Calculated properties

Crystal & Space group & Case & Method & Result \\
\hline
BeZn$_{4}$Se$_{3}$Te$_{2}$ & Imm2, no. 44 & - & r²SCAN & lowest optical phonon at the zone centre (negative if imaginary) 48.68 cm⁻¹; mean lattice thermal conductivity at 300 K 10.74 W/(m K); mean lattice thermal conductivity at 300 K with a single isotope of each element 11.22 W/(m K) \\
CuAlTe$_{2}$ & Pm, no. 6 & P = 2 GPa & PET-OMAD-S+D3(BJ) (machine-learned potential) & lowest optical phonon at the zone centre (negative if imaginary) 42.10 cm⁻¹ \\
CsVS$_{3}$ & C222$_{1}$, no. 20 & - & PET-OMat-S (machine-learned potential) & lowest optical phonon at the zone centre (negative if imaginary) -72.81 cm⁻¹ \\
IrPtSi & F$\bar{4}$3m, no. 216 & - & vdW-DF3-opt2 & lowest optical phonon at the zone centre (negative if imaginary) 183.4 cm⁻¹ \\